tetragonal Ti₂SiAsTe₂ [P-4m2, No. 115]
functional: r2SCAN+D3(BJ)
second-order elastic constant C33: 50.54 GPa
second-order elastic constant C44: 22.21 GPa
Poisson's ratio from the Hill-averaged bulk and shear moduli: 0.215

LaCoIn6 [P4/mmm]
functional: BEEF-vdW
second-order elastic constant C33: 72.62 GPa
second-order elastic constant C44: 26.76 GPa
Poisson's ratio from the Hill-averaged bulk and shear moduli: 0.286
vL (polycrystal): 3.457 km s⁻¹
transverse acoustic velocity vT in polycrystalline form: 1.892 km s⁻¹
elastic Debye temperature θD: 213.2 K

LiIrSe2 [P-3m1], at 4 GPa
functional: vdW-DF-cx
second-order elastic constant C33: 105.3 GPa
second-order elastic constant C44: 53.42 GPa
Poisson's ratio from the Hill-averaged bulk and shear moduli: 0.281
vL (polycrystal): 4.245 km s⁻¹
transverse acoustic velocity vT in polycrystalline form: 2.342 km s⁻¹
elastic Debye temperature θD: 300.9 K

La4CoBi2 [I4/mmm]
functional: DFT-PBEsol
second-order elastic constant C33: 100.5 GPa
second-order elastic constant C44: 19.04 GPa
Poisson's ratio from the Hill-averaged bulk and shear moduli: 0.298
vL (polycrystal): 3.368 km s⁻¹
transverse acoustic velocity vT in polycrystalline form: 1.808 km s⁻¹
elastic Debye temperature θD: 191.6 K

rhombohedral PdPbF₆ [R-3m, No. 166]
functional: N12
second-order elastic constant C33: 136.1 GPa
second-order elastic constant C44: 22.57 GPa
Poisson's ratio from the Hill-averaged bulk and shear moduli: 0.400
vL (polycrystal): 3.396 km s⁻¹
transverse acoustic velocity vT in polycrystalline form: 1.385 km s⁻¹
elastic Debye temperature θD: 196.8 K

CaLaSeS [P4mm]
functional: DFT-r2SCAN
second-order elastic constant C33: 155.9 GPa
second-order elastic constant C44: 27.17 GPa
Poisson's ratio from the Hill-averaged bulk and shear moduli: 0.255
vL (polycrystal): 5.074 km s⁻¹
transverse acoustic velocity vT in polycrystalline form: 2.908 km s⁻¹
elastic Debye temperature θD: 324.6 K

rhombohedral AsNi₂GaO₆ [R3, No. 146], lattice parameters set to SbNi₂GaO₆ values
functional: DFT-r2SCAN
second-order elastic constant C33: 224.7 GPa
second-order elastic constant C44: 37.01 GPa
maximum local spin moment: 1.662 Bohr magnetons
Poisson's ratio from the Hill-averaged bulk and shear moduli: 0.325
vL (polycrystal): 5.713 km s⁻¹
transverse acoustic velocity vT in polycrystalline form: 2.908 km s⁻¹

BaCaTe2 [P4/mmm], on the lattice of BaSrTe2
functional: vdW-DF-C09
second-order elastic constant C33: 80.94 GPa
second-order elastic constant C44: 17.02 GPa
Poisson's ratio from the Hill-averaged bulk and shear moduli: 0.232
vL (polycrystal): 3.706 km s⁻¹
transverse acoustic velocity vT in polycrystalline form: 2.189 km s⁻¹
elastic Debye temperature θD: 212.6 K

hexagonal MgZrPd [P-62m, No. 189]
functional: DFT-HSE06
second-order elastic constant C33: 117.8 GPa
second-order elastic constant C44: 40.87 GPa
Poisson's ratio from the Hill-averaged bulk and shear moduli: 0.396
vL (polycrystal): 4.652 km s⁻¹
transverse acoustic velocity vT in polycrystalline form: 1.933 km s⁻¹
elastic Debye temperature θD: 244.2 K

KZnP [P-6m2]
functional: DFT-PBEsol
second-order elastic constant C33: 54.62 GPa
second-order elastic constant C44: 15.08 GPa
Poisson's ratio from the Hill-averaged bulk and shear moduli: 0.223
vL (polycrystal): 4.973 km s⁻¹
transverse acoustic velocity vT in polycrystalline form: 2.968 km s⁻¹
elastic Debye temperature θD: 339.9 K

tetragonal Sr₂PtAuZn₁₂ [I4/mmm, No. 139]
functional: DFT-r2SCAN
second-order elastic constant C33: 86.29 GPa
second-order elastic constant C44: 4.41 GPa
Poisson's ratio from the Hill-averaged bulk and shear moduli: 0.424

tetragonal Co₃Mo₂Al [P4/mmm, No. 123]
functional: DFT-r2SCAN
second-order elastic constant C33: 393.7 GPa
second-order elastic constant C44: 175.9 GPa
Poisson's ratio from the Hill-averaged bulk and shear moduli: 0.262
vL (polycrystal): 7.008 km s⁻¹
transverse acoustic velocity vT in polycrystalline form: 3.981 km s⁻¹
elastic Debye temperature θD: 572.8 K

rhombohedral Na₃VSSe₃ [R3m, No. 160]
functional: DFT-PBEsol
second-order elastic constant C33: 11.31 GPa
second-order elastic constant C44: 6.05 GPa
Poisson's ratio from the Hill-averaged bulk and shear moduli: 0.339
vL (polycrystal): 2.549 km s⁻¹
transverse acoustic velocity vT in polycrystalline form: 1.258 km s⁻¹
elastic Debye temperature θD: 120.6 K

CdSiCl6 [R-3]
functional: DFT-PBEsol
second-order elastic constant C33: 74.78 GPa
second-order elastic constant C44: 20.02 GPa
Poisson's ratio from the Hill-averaged bulk and shear moduli: 0.269
vL (polycrystal): 4.092 km s⁻¹
transverse acoustic velocity vT in polycrystalline form: 2.301 km s⁻¹
elastic Debye temperature θD: 273.5 K

rhombohedral BaSrSbBr [R3m, No. 160]
functional: DFT-HSE06
second-order elastic constant C33: 27.22 GPa
second-order elastic constant C44: 10.93 GPa
Poisson's ratio from the Hill-averaged bulk and shear moduli: 0.282
vL (polycrystal): 2.889 km s⁻¹
transverse acoustic velocity vT in polycrystalline form: 1.592 km s⁻¹
elastic Debye temperature θD: 154.2 K

Mo2CrTiN4 [P-3m1]
functional: HSE12s
second-order elastic constant C33: 814.5 GPa
second-order elastic constant C44: 224.6 GPa
Poisson's ratio from the Hill-averaged bulk and shear moduli: 0.227
vL (polycrystal): 9.152 km s⁻¹
transverse acoustic velocity vT in polycrystalline form: 5.440 km s⁻¹
elastic Debye temperature θD: 851.3 K